First-principles data

* Ba<sub>2</sub>Sc<sub>2</sub>Sb<sub>2</sub>P (100) surface (I4/mmm, no. 139), 7.4 Å thick film: r²SCAN WF 2.90 eV
* MnAl (Pm-3m), Zn substituting for Mn, 1 in 16: GGA-PBEsol substitution energy 0.63 eV
* ScAuCuGa (F-43m, no. 216): PET-OMAD-S (machine-learned potential) softest optical mode frequency at q = 0 (negative if unstable) 87.67 cm⁻¹
* Ir<sub>2</sub>RhAl<sub>8</sub> (001) surface (Immm, no. 71), 5.7 Å thick film: GGA-PBEsol E<sub>surf</sub> 1.86 J/m²
* Cu3Au-type MnPd<sub>3</sub>: HSE net spin moment 1.30 μB per atom
* MgCu<sub>2</sub>SiS<sub>4</sub> (I-42m, no. 121): GGA-PBEsol second-order elastic constant C<sub>13</sub> 69.33 GPa, second-order elastic constant C<sub>33</sub> 101.9 GPa, second-order elastic constant C<sub>44</sub> 40.93 GPa, ν (Hill average) 0.340, longitudinal wave speed c<sub>L</sub> in a polycrystal 5.960 km/s, shear sound speed (polycrystalline) 2.935 km/s
* ScPdGa (P-6m2), (11-20) surface, 10.9 Å film: r²SCAN+SOC D(E) averaged from about 0.2 eV below to about 0.2 eV above E<sub>F</sub> 0.669 states/eV per atom
* Mg<sub>2</sub>Sc<sub>2</sub>Ag<sub>3</sub> (R-3m, no. 166): GGA-PBEsol softest optical mode frequency at q = 0 (negative if unstable) 65.43 cm⁻¹
* Ti2VC2 (C2/m): BEEF-vdW (remark: doubtful: it includes the strain energy of another functional's geometry) formation energy -0.67 eV/atom
* PdAu<sub>5</sub>In<sub>2</sub> (Pbam, no. 55): DFT-LDA D(E) averaged from about 0.4 eV below to about 0.4 eV above E<sub>F</sub> 0.366 states/eV per atom
* Sc2ZrPd (P4/mmm), (110) surface, 7.0 Å film: r²SCAN WF 3.43 eV
* α-MoO<sub>3</sub>, Ge<sub>O</sub> center (site 1 of 3), 4.17% Ge substitution: rVV10 (remark: doubtful: the cell isn't fully relaxed) net spin magnetisation per cell 0.143 μB, maximum spin magnetic moment on a single atom 0.027 μB
* alpha-FeSO<sub>4</sub>, Fe<sub>S</sub><sup>×</sup> center, 36-atom host supercell: r²SCAN average outward displacement of the defect's nearest neighbors 0.374 angstrom, greatest distance moved by any host atom 0.384 angstrom
* Ag4Au4Sn (Imm2): GGA-PBEsol formation energy -0.06 eV/atom
* AgCu<sub>2</sub>Al (Pmmn, no. 59): GGA-PBEsol formation energy -0.12 eV/atom
* RbLuO2 (P63/mmc), (11-20) surface, 8.5 Å film: HSE valence band maximum below the vacuum level 3.56 eV